First-principles data

the gas-phase reaction CH2C(OH)CHCO → CH2C(CH)OH + CO / CCSD(T)//PBE0-D3(BJ) (remark: not checked against measurements; a species has a lower, rearranged form) / reaction enthalpy at 298 K 277.7 kJ/mol
gas-phase ligand exchange Ir(acac)(CO)2 + Zn(C2H5)2 → Ir(C2H5)(CO)2 + Zn(C2H5)(acac), acac: acetylacetonate / PW6B95-D3(BJ)//ωB97X-D3(BJ) (remark: not checked against measurements) / reaction enthalpy at 298 K 17.7 kJ/mol
gas-phase reaction Zn(C2H5)(hfac) → ZnH(hfac) + C2H4, hfac: hexafluoroacetylacetonate / ωB97M-V//PBE0-D3(BJ) (remark: this method missed its lab check) / reaction enthalpy at 298 K 99.3 kJ/mol
gas-phase reaction Al(CH3CH(CH3)O)I2 → AlHI2 + CH3C(CH3)O / r²SCAN-D4//PBE0-D3(BJ) (remark: not checked against measurements) / reaction enthalpy at 298 K 180.5 kJ/mol
gas-phase reaction CH3CH(CH3)CH2CH(CH3)CH3 → CH3CH(CH2)CH3 + CH3CHCH3 / CCSD(T)//PBE0-D3(BJ) / reaction enthalpy at 298 K 363.1 kJ/mol
gas-phase reaction CuCl → Cu + Cl / ωB97M-V//PBE0-D3(BJ) in PySCF / reaction enthalpy at 298 K 370.5 kJ/mol
the gas-phase ligand exchange SiCl4 + SiH4 → SiHCl3 + SiH3Cl / ωB97M-V//ωB97X-D3(BJ) (remark: not checked against measurements) / reaction enthalpy at 298 K 1.3 kJ/mol / Gibbs energy of reaction at 100 °C and 1 bar -9.5 kJ/mol / Gibbs energy of reaction at 200 °C and 1 bar -12.4 kJ/mol / Gibbs energy of reaction at 300 °C and 1 bar -15.2 kJ/mol / Gibbs energy of reaction at 400 °C and 1 bar -18.0 kJ/mol
gas-phase reaction AlH2(Me-amd) → AlH(CH3NC(CH2)NCH3) + H2, Me-amd: N,N'-dimethylacetamidinate / PBE0-D3(BJ) (remark: the same calculation in ωB97M-V missed its lab check) / reaction enthalpy at 298 K 163.1 kJ/mol / reaction entropy at 298 K and 1 bar 92 J/(mol K)
gas-phase reaction AlMeCl2 + H2O → AlMeCl(OH) + HCl / CCSD(T)//PBE0-D3(BJ) (remark: not checked against measurements) / reaction enthalpy at 298 K 16.9 kJ/mol
the gas-phase ligand exchange MoF6 + Al(C2H5)3 → Mo(C2H5)F5 + Al(C2H5)2F / CCSD(T)//ωB97X-D3(BJ) (remark: not checked against measurements) / reaction enthalpy at 298 K -117.3 kJ/mol
the gas-phase reaction Ti(CH3CH(CH3)O)4 → Ti(CH3CH(CH2)O)(CH3CH(CH3)O)2 + CH3CH(CH3)OH / PBE0-D3(BJ) (remark: not checked against measurements) / reaction enthalpy at 298 K 218.8 kJ/mol / reaction entropy at 298 K and 1 bar 182 J/(mol K)
gas-phase reaction Al(N(CH3)2)F2 → Al(N(CH3)2)F + F / PBE0-D3(BJ) (remark: not checked against measurements) / reaction enthalpy at 298 K 629.1 kJ/mol / reaction entropy at 298 K and 1 bar 146 J/(mol K)
gas-phase reaction cyclo[C(CH3)CH2CH2CH2CH] → cyclo[C(CH3)CH2CH2CHCH] + H / CCSD(T)//PBE0-D3(BJ) (remark: not checked against measurements) / reaction enthalpy at 298 K 352.8 kJ/mol
gas-phase reaction Ge(OEt)4 + H2S → Ge(OEt)3(SH) + EtOH / ωB97M(2)//PBE0-D3(BJ) (remark: not checked against measurements) / reaction enthalpy at 298 K -1.1 kJ/mol
the gas-phase reaction Ir(C5Me5)(chd) + H2 → IrH(chd) + C5Me5H, chd: 1,3-cyclohexadiene / ωB97M(2)//PBE0-D3(BJ) (remark: not checked against measurements) / reaction enthalpy at 298 K 292.2 kJ/mol
the gas-phase reaction HF + cyclo[CH2SiH2CH2SiH2] → CH3SiH2CH2SiH2F, second reactant: a molecular model of a carbosilane ring of two Si; surface modeled: a low-k organosilicate / PBE0-D3(BJ)//ωB97X-D3(BJ) (remark: not checked against measurements) / reaction enthalpy at 298 K -206.8 kJ/mol
the gas-phase reaction SiBr2Cl2 → SiBrCl2 + Br / ωB97M(2)//PBE0-D3(BJ) / reaction enthalpy at 298 K 380.4 kJ/mol
gas-phase reaction TiCl3(OMe) → TiHCl3 + HCHO / PBE0-D3(BJ) (remark: not checked against measurements) / reaction enthalpy at 298 K 285.0 kJ/mol / reaction entropy at 298 K and 1 bar 152 J/(mol K)
the gas-phase silylation Al(CH3)2Cl + SiHCl3 → Al(SiCl3)(CH3)2 + HCl / PW6B95-D3(BJ)//ωB97X-D3(BJ) (remark: not checked against measurements) / reaction enthalpy at 298 K 154.5 kJ/mol
gas-phase reaction AlCl → Al + Cl / rev-vdW-DF2//PBE0-D3(BJ) (remark: not checked against measurements) / reaction enthalpy at 298 K 501.4 kJ/mol
gas-phase reaction AlH(CH3)F → AlHF + CH3 / CCSD(T)//PBE0-D3(BJ) (remark: not checked against measurements) / reaction enthalpy at 298 K 347.3 kJ/mol
protolytic elimination of HBr from ScBr3 + HCl to form ScBr2Cl in the gas phase / ωB97M-V//ωB97X-D3(BJ) (remark: this method missed its lab check on transition metals' reaction enthalpies) / reaction enthalpy at 298 K -0.3 kJ/mol / Gibbs energy of reaction at 100 °C and 1 bar -4.7 kJ/mol / Gibbs energy of reaction at 200 °C and 1 bar -6.0 kJ/mol / Gibbs energy of reaction at 300 °C and 1 bar -7.4 kJ/mol / Gibbs energy of reaction at 400 °C and 1 bar -8.7 kJ/mol
gas-phase insertion reaction of SiH2 with NbBr5 giving Nb(SiH2Br)Br4 / PW6B95-D3(BJ)//ωB97X-D3(BJ) (remark: the same calculation in ωB97M-V missed its lab check on transition metals' reaction enthalpies; the bond is only partly broken in the product) / reaction enthalpy at 298 K -244.3 kJ/mol
the gas-phase ligand exchange MoO2Br2 + BH3 → MoH(O)2Br + BH2Br / ωB97M-V//ωB97X-D3(BJ) (remark: not checked against measurements) / reaction enthalpy at 298 K 37.4 kJ/mol / Gibbs energy of reaction at 100 °C and 1 bar 28.0 kJ/mol / Gibbs energy of reaction at 200 °C and 1 bar 25.4 kJ/mol / Gibbs energy of reaction at 300 °C and 1 bar 22.7 kJ/mol / Gibbs energy of reaction at 400 °C and 1 bar 20.0 kJ/mol
protolytic elimination of H2 from RhH(CO)4 + HI to form RhI(CO)4 in the gas phase / ωB97M-V//ωB97X-D3(BJ) (remark: this method missed its lab check on transition metals' reaction enthalpies) / reaction enthalpy at 298 K -36.2 kJ/mol / Gibbs energy of reaction at 100 °C and 1 bar -25.5 kJ/mol / Gibbs energy of reaction at 200 °C and 1 bar -22.5 kJ/mol / Gibbs energy of reaction at 300 °C and 1 bar -19.8 kJ/mol / Gibbs energy of reaction at 400 °C and 1 bar -17.1 kJ/mol
the gas-phase reaction MoH2Cp2 + Si(NH2)3 → MoHCp2 + SiH(NH2)3, second reactant: a molecular model of a K centre, which is a threefold Si with an unpaired electron; surface modeled: silicon nitride / r²SCAN-D4//ωB97X-D3(BJ) (remark: not checked against measurements) / reaction enthalpy at 298 K -98.8 kJ/mol
gas-phase reaction SiCl(CH3)3 + Si(OH)3(Si(OH)3) → Si(CH3)3(Si(OH)3) + SiCl(OH)3, second reactant: a molecular model of an oxygen vacancy, which is an Si-Si bond; surface modeled: silica / PBE0-D3(BJ)//ωB97X-D3(BJ) (remark: not checked against measurements) / reaction enthalpy at 298 K 7.8 kJ/mol
gas-phase reaction CoHCl → Co + HCl / ωB97M(2)//PBE0-D3(BJ) (remark: not checked against measurements) / reaction enthalpy at 298 K 187.3 kJ/mol
gas-phase reaction Al(N(CH3)2)2(acac) → Al(N(CH3)2)(CH3N)(acac) + CH3, acac: acetylacetonate / ωB97M(2)//PBE0-D3(BJ) (remark: not checked against measurements) / reaction enthalpy at 298 K 370.3 kJ/mol
the gas-phase reaction Ge(tBu)4 → GeH(tBu)3 + Me2C=CH2 / PBE0-D3(BJ) (remark: not checked against measurements) / reaction enthalpy at 298 K 61.6 kJ/mol / reaction entropy at 298 K and 1 bar 221 J/(mol K)
the gas-phase reaction Si(CH3)2(N(CH3)2)2 + Si(OH)2(OSiH3)2 → Si(CH3)2(N(CH3)2)(OSi(OH)(OSiH3)2) + HN(CH3)2, second reactant: a molecular model of a geminal silanol; surface modeled: silica / PW6B95-D3(BJ)//ωB97X-D3(BJ) (remark: not checked against measurements) / reaction enthalpy at 298 K -84.1 kJ/mol
gas-phase reaction Si(CH3)3(NHSi(CH3)3) + Si(NH2)4 → Si(CH3)3(NH2) + Si(CH3)3(NHSi(NH2)3), second reactant: a molecular model of an amino group; surface modeled: silicon nitride / PW6B95-D3(BJ)//ωB97X-D3(BJ) (remark: not checked against measurements) / reaction enthalpy at 298 K 1.7 kJ/mol